First-principles data

polar orthorhombic (Pca21) ZrO2 with Cr on 12.5% of the cation sites and compensating vacancies on 3.12% of the O sites, stress-free, one quasi-random Zr28Cr4O62 cell by r2SCAN+rVV10 (remark: not checked against measurements) → mean high-frequency relative permittivity 5.12
reaction Ti(N(CH3)2)3(Cp)* + H* → Ti(N(CH3)2)3* + CpH* on Si-terminated C54-TiSi2(111) by harmonic transition-state theory on RPBE//rev-vdW-DF2 (remark: the saddle is only one stage's, and another may be higher; DFT didn't follow the whole path) → 200 °C forward rate constant per site at unit coverages, log10(k/s⁻¹) -5.3, 300 °C forward rate constant per site at unit coverages, log10(k/s⁻¹) -1.8, 400 °C forward rate constant per site at unit coverages, log10(k/s⁻¹) 0.7, log₁₀(k_−1/s⁻¹), reverse step, per site with θ = 1 for each reacting adsorbate, T = 300 °C 0.8
adlayer of dmpd on Ru(10-11), 1.59 nm² cell, dmpd: 2,4-dimethylpentadienyl by optB88-vdW//rev-vdW-DF2 (remark: not checked against measurements; a forced packing, past saturation) → E_f per adsorbate at 3.2 nm⁻² (average, referenced to CH₄(g) and H₂(g)) 5.23 eV, E_f per adsorbate at 3.8 nm⁻² (average, referenced to CH₄(g) and H₂(g)) 5.89 eV
Si, Sn_Si-In_Si, charge 0, spin 1/2, about C3v symmetry, nucleus: Si with 3 Si at 2.34 to 2.35 Å and 1 Sn at 2.52 Å, 2.52 Å from the atom with the most spin, mean of 3 alike by DD-PBE0 on HSE06 geometries (remark: the isotropic part lacks core polarization) → ²⁹Si a_iso 2.45 MHz, axial component b of the ²⁹Si hyperfine tensor (A∥ = a + 2b) -3.53 MHz
Ir (Fm-3m), free-standing 1.09 nm thick (110) film, 8 atomic layers, with 9.5 Cl atoms/nm² adsorbed in an ordered layer on the top face by DFT (r2SCAN) (remark: magnetic here, unlike the bulk, perhaps spuriously) → optimized spacing between layers 1 and 2, counted from the top surface 1.255 Å, optimized spacing between layers 2 and 3, counted from the top surface 1.379 Å, optimized spacing between layers 3 and 4, counted from the top surface 1.416 Å
bare Mo(110) surface, reaction Al(iBu)3 → C12H26Al* + H* (by C-H scission; Al(iBu)3 = triisobutylaluminium), 1.54 nm² cell by r2SCAN+rVV10 → C–H separation at the saddle point for the bond that breaks 1.68 Å, TS imaginary frequency (lower bound) 828 cm-1
Ni2CuSn (Fm-3m), r2SCAN structure by r2SCAN+SOC + Boltzmann transport with a constant mean free path (remark: the same calculation in r2SCAN missed its lab check; the lattice has imaginary phonons at 295 K in one or more functionals) → apparent carrier concentration from the magnitude of the mean Hall coefficient at 295 K 71.7 ×10²² cm⁻³, Hall mobility μ_H at 295 K per nanometer of mean free path 0.122 cm²/(V s)
melt-quenched amorphous InGaZnO₄ (quench rate 3 K/ps), Ga atom (bonded to 4 O; 2.69 Å from the defect) at an O vacancy (charge +2; the missing O was bonded to 2 In, 1 Ga and 1 Zn; nearest metals In at 2.3 Å, Zn at 2.4 Å, In at 2.4 Å, Ga at 2.7 Å and Zn at 3.2 Å) by HSE06 on r2SCAN geometries (remark: such values missed their lab check; a learned potential made the glass) → ⁷¹Ga quadrupolar coupling constant C_Q 34.7 MHz
the reaction CHCCHCO* → CCCHCO* + H* on Co(0001) by r2SCAN+rVV10//rev-vdW-DF2 (remark: the same calculation in rev-vdW-DF2 missed its lab check; its magnetic state may differ from rev-vdW-DF2's) → E_TS − E_IS, with the adsorbed reactant as initial state 1.30 eV, transition-state energy relative to the gas-phase reactant -2.72 eV
a-InZnO (In:Zn = 1:2), O atom (bonded to 1 In and 3 Zn at 1.93 to 2.14 Å), defect-free, quenched sample 1 by HSE06 on r2SCAN geometries (remark: such values missed their lab check; a learned potential made the glass) → C_Q(¹⁷O) -4.52 MHz
gas-phase reaction Sn(OiPr)2 → Sn(OiPr) + OiPr by a collision-limit estimate on ωB97M(2)//PBE0-D3(BJ) (remark: not checked against measurements) → upper bound on log10(k∞/s⁻¹) at 200 °C -19.9, upper bound on log10(k∞/s⁻¹) at 300 °C -13.0, upper bound on log10(k∞/s⁻¹) at 400 °C -8.1
bare alpha-Al₂O₃ (0001), F atom (bonded to S, and to Al of the surface) of intact adsorbed SF6, coverage 0.73 per nm² by r2SCAN on r2SCAN+rVV10 geometries → net Bader charge of the fluorine atom in the ground state -0.70 e
interstitial H in amorphous In-Ga-Zn oxide (In:Ga:Zn = 4:2:3), mean over sites by HSE06 + transition-state theory with r2SCAN prefactors (remark: a learned potential made the glass; not checked against measurements; only 10 of 24 sites gave a value; a larger cell would probably lower r2SCAN's barrier at most sites) → order of magnitude (log10) of the per-second rate of the lowest-barrier hop from H on metal to hydroxyl at 100 °C, charge -1 -1.3, order of magnitude (log10) of the per-second rate of the lowest-barrier hop from H on metal to hydroxyl at 250 °C, charge -1 2.9, order of magnitude (log10) of the per-second rate of the lowest-barrier hop from H on metal to hydroxyl at 400 °C, charge -1 5.2
gaseous HfH2Cl2⁺, doublet, rearranged, cation of: dichlorodihydridohafnium by ωB97X-D3(BJ) → net Hirshfeld charge on the Hf atom 0.90 e, Hirshfeld partial charge on each hydrogen atom 0.10 e, Hirshfeld partial charge on each chlorine atom -0.05 e, Hirshfeld spin density on Hf 0.94, Hirshfeld atomic spin population of each H 0.02, Hirshfeld atomic spin population of each Cl 0.01
gas-phase reaction Ru(chd)(CO)2 + C6H5OH → RuH(OC6H5)(chd)(CO)2, second reactant: a molecular model of a phenolic hydroxyl; surface modeled: an oxidised carbon mask, or a resist; chd: 1,3-cyclohexadiene by ωB97X-D3(BJ) → entropy of the singlet transition state relative to the separated reactants at 298 K and 1 bar -190.3 J/(mol K), zero-point energy correction to the activation enthalpy from separated reactants (singlet pathway) -9.3 kJ/mol
SnO₂ (P42/mnm) doped on the O site at an atomic ratio H/(H + O) = 1.04% (5.7×10²⁰ cm⁻³), periodic array of neutral dopants, at the undoped r2SCAN lattice by DFT (r2SCAN) (remark: not checked against measurements) → average relative lattice constant change expected on relaxing the supercell 0.135 %, fractional change in the c lattice constant if the supercell were relaxed 0.183 %, strain normal to the c axis if the cell were allowed to relax 0.110 %, ratio of linear lattice strain to dopant concentration, ε/N 2.34 Å3, calculated change in E_g due only to the lattice strain from the dopants -0.049 eV
gas-phase reaction Si(CH3)3(OC(CF3)(CHC(CF3)(O))) → Si(CH3)2(OC(CF3)(CHC(CF3)(O))) + CH3 by a collision-limit estimate on ωB97M-V//PBE0-D3(BJ) with Lindemann falloff (remark: not checked against measurements) → log₁₀ k_ub (s⁻¹), upper bound at T = 300 °C and p(N₂) = 100 Pa 3.5
gaseous GeHMe, name: hydrido(methyl)germanium by binary-encounter-Bethe (BEB) theory on Hartree-Fock orbitals with an ωB97M-V threshold (remark: not checked against measurements) → total electron-impact ionization cross section Q_ion(70 eV) 7.43 Å², total electron-impact ionization cross section Q_ion(100 eV) 6.89 Å², total electron-impact ionization cross section Q_ion(200 eV) 5.10 Å², total electron-impact ionization cross section Q_ion(500 eV) 2.84 Å², total electron-impact ionization cross section Q_ion(1000 eV) 1.68 Å²
amorphous SiO₂ with an OH coverage of 4.1 nm⁻², etch step (*O)Si(OH)3 + H2O(g) → *OH + Si(OH)4(g) (H2O breaking the last Si-O back bond; once the site has reacted with 1 H2O), at a site where one Si atom starts bonded to O at 1.61, O at 1.62, O at 1.63, O at 1.64 Å, 1.45 nm² cell by transition-state theory on r2SCAN+rVV10 (remark: this method missed its lab check on barriers; a higher saddle may lie on the way; one patch of a glass that a learned potential made; one site of one small amorphous model; the surface is metastable, as it has a lower form) → log10 of the rate in s⁻¹ at which a free site reacts over the barrier with the gas at 1 Torr, 250 °C -6.1, log10 of the rate in s⁻¹ at which a free site reacts over the barrier with the gas at 1 Torr, 600 °C -2.8, log10 k_ads→TS (s⁻¹) at 25 °C, adsorbed state as reactant -13.2, log10 k_ads→TS (s⁻¹) at 250 °C, adsorbed state as reactant -2.1, log10 k_ads→TS (s⁻¹) at 600 °C, adsorbed state as reactant 3.7
a-GaZnO (Ga:Zn = 5:1), Ga atom (bonded to 4 O; 3.39 Å from the defect) at an O vacancy holding two H (charge 0; as two H on metals; the missing O was bonded to 3 Ga; nearest metals Ga at 1.6 Å, Ga at 2.0 Å, Ga at 2.1 Å, Ga at 3.5 Å and Ga at 3.5 Å) by DFT (r2SCAN) (remark: not checked against measurements; a learned potential made the glass; with the core hole its sign may differ) → initial-state Ga 1s core-level binding energy shift relative to the Ga average in the defect-free film -0.18 eV, initial-state gallium 1s core-electron binding energy minus that of the same atom without the defect -0.33 eV
isolated neutral H–Co diatomic system, lowest electronic state found, positive if the Co end is positive by scalar-relativistic r2SCAN → dipole moment at R = 1.2 Å 2.07 D
bare W(110) surface, reaction Ru(tmm)(CO)3 → C7H5O3Ru* + H* (by C-H scission; Ru(tmm)(CO)3 = tricarbonyl(trimethylenemethane)ruthenium) at a full inhibitor layer of pyridine (bound by pyridine → C5H4N* + ½ H2; 4.7 per nm²), less one molecule per cell,, 1.48 nm² cell, gas at 10 Pa by transition-state theory on r2SCAN+rVV10 (remark: not checked against measurements; from a constrained structure, not a true saddle; the inhibitors move aside, over an unknown barrier; the top may be a constrained point on the way into the layer; with estimated vibrations) → Arrhenius activation energy E_a with the adsorbed state as initial state, T = 250 °C 0.72 eV, log10(ν / s⁻¹) of the reaction out of the adsorbed state at 250 °C 10.4, log10 of the forward rate constant from the adsorbed state (s⁻¹) at 250 °C 3.4, log10 of the reverse rate constant in s⁻¹ at 250 °C 1.6, log10 of the reactive sticking probability at 250 °C -7.1
gas-phase reaction SiMe(OMe)3 + NH3 → Si(NH2)(OMe)3 + CH4 by ωB97M(2)//PBE0-D3(BJ) (remark: not checked against measurements; the barrier from the reactants' complex may be much higher) → Δ‡H (one step, 298 K, from separated reactants) 211.7 kJ/mol
dissociative ionization of gas-phase SiHF₂ by electron impact to give SiHF⁺ + F + 2e⁻ by r2SCAN-D4//ωB97X-D3(BJ) (remark: not checked against measurements) → reaction threshold energy from thermochemistry at 0 K 14.71 eV